Calculated properties

| Formula | Symmetry | System | Functional | Remark | Vibrational energy ħω of Cl in the fixed host (lowest of three modes) [meV] | Vibrational energy ħω of Cl in the fixed host (middle of three modes) [meV] | Vibrational energy ħω of Cl in the fixed host (highest of three modes) [meV] |
|---|---|---|---|---|---|---|---|
| TiAl | P4/mmm | interstitial chlorine (Clᵢ), minimum-energy Cl site, neighbors: 1 Al and 4 Ti, with Al dislodged from host lattice sites | DFT-r2SCAN | run without spin, though r2SCAN would give the crystal moments | 43 | 43 | 49 |